{"formula": "cleavage of the Si–O bond by NH3 in water for the SiF3-OSi(OH)3 cluster model of SiO2", "case": "1 M etchant, 3 more waters treated explicitly, associative channel", "xc": "ωB97M-V/C-PCM//B3LYP-D4", "remark": "this method missed its lab check", "Gibbs free energy change from the separated reactants to the fourth intermediate (an adduct) at 25 °C [kJ mol⁻¹]": 11.9, "ΔG of TS5 (Si–O cleavage) vs. separated reactants at 25 °C [kJ mol⁻¹]": 22.8, "ΔG_PC relative to isolated reactants (T = 25 °C) [kJ mol⁻¹]": 4.7}
{"formula": "amorphous Si3N4 with 4.3 NH2 and 4.3 NH per nm²", "case": "reaction N-H* + SiMe2Cl2 → N-SiMe2Cl* + HCl (SiMe2Cl2 = dichlorodimethylsilane), 1.16 nm² cell, gas at 10 Pa", "xc": "transition-state theory on ωB97M-V//r2SCAN+rVV10", "remark": "not checked against measurements; its edge-sharing tetrahedra may be unusually reactive; one patch of a glass that a learned potential made; other bonds change too; the adsorbed by-product has given its proton to another atom; the slab has a lower form", "Arrhenius-form activation energy for release of the gaseous product from the surface at 250 °C [eV]": 0.85, "lg(k_des/s⁻¹) for gaseous product desorption, T = 250 °C": 7.7}